Calculated properties

PBEsol predicts that tetragonal (P42/nmc) ZrO2 with Sr on 6.25% of the cation sites and Mo on 6.25% of the cation sites (stress-free, one quasi-random Zr28Sr2Mo2O64 cell) (remark: the same calculation in r2SCAN+rVV10 missed its lab check) has a tr(ε^S)/3 (static, relative) of 40.2, a lowest principal static κ at fixed strain of 25.9, a middle eigenvalue of the static dielectric tensor at fixed strain of 44.1 and a largest principal static dielectric constant at fixed strain of 50.6.
LAK ΔSCF on r²SCAN geometries predicts that an In atom (with a share of the trapped electrons; neighbours O at 2.06, 2.11 and 2.13 Å; nearest metal In at 2.86 Å; 5.0 Å from the defect) at interstitial H (charge -1; as a hydroxyl; nearest metals Zn at 2.4 Å, In at 2.6 Å, In at 3.0 Å, Ga at 3.2 Å and Ga at 3.2 Å) in low-density a-InGaZnO₄ model with ρ = 5.24 g·cm⁻³ (remark: not checked against measurements; a learned potential made the glass; metals trap two of the electrons, and in HSE06 such forms are almost never as stable as charge +1; includes a lasting rearrangement of the glass; without the cell's charged background, about 0.2 eV higher per unit of positive charge) has an In 3d BE shift vs. mean In BE of the defect-free film of -0.07 eV.